Computed values

Ti6CCl12 [P1] was studied in r2SCAN+U shifted to the HSE06 gap, where its index of refraction at 589 nm for light polarized 58° from the c-axis equals 2.82, its refractive index at 589 nm in a direction 24° from the a axis equals 2.91 and its index of refraction at 589 nm for light polarized 32° from the c-axis equals 3.07.
K2MgSiTe4 [I-42m] was studied in r2SCAN+rVV10, where its Bader volume averaged over K sites equals 21.4 Å^3, its Bader volume averaged over Mg sites equals 7.7 Å^3, its Bader volume averaged over Si sites equals 16.1 Å^3 and its Bader volume averaged over Te sites equals 47.8 Å^3.
Al₂PuCmO₆ [Cm, no. 8] was studied in r2SCAN+U, where its 3p orbital population per Al atom (occupied states) equals 0.6, its VBM-referenced center of mass of the occupied Al 3p partial DOS equals -6.37 eV, its 6d orbital population per Pu atom (occupied states) equals 1.2, its VBM-referenced center of mass of the occupied Pu 6d partial DOS equals -5.24 eV, its 5f orbital population per Pu atom (occupied states) equals 5.2 and its VBM-referenced center of mass of the occupied Pu 5f partial DOS equals -1.12 eV.
Within r2SCAN+rVV10, C₈H₆N₂ [P2₁2₁2₁, no. 19] is found to have an atomic volume of 9.4 Å3/atom.
CsRb₂HgH₅ [I4/mcm, no. 140] was studied in DFT-r2SCAN, where its average QTAIM charge of Cs equals 0.78 e, its average QTAIM charge of Rb equals 0.80 e, its average QTAIM charge of Hg equals 0.07 e and its average QTAIM charge of H equals -0.49 e.
La₂NiPdO₆ [C2/m, no. 12] was studied in DFT-HSE06, where its maximum absolute local magnetic moment on Ni (atomic-sphere integration) equals 1.64 μB.
Within DFT-r2SCAN, Fe5Sb4 [Imm2] is found to have a spin contribution to the total magnetic moment with SOC of 11.84 μB per formula unit.
Within DFT-r2SCAN, Ta₅VMo₆ [Immm, no. 71] is found to have a reflectivity at 450 nm of 54 %, a reflectivity at 550 nm of 52 %, a reflectivity at 633 nm of 55 % and a reflectivity at 650 nm of 56 %.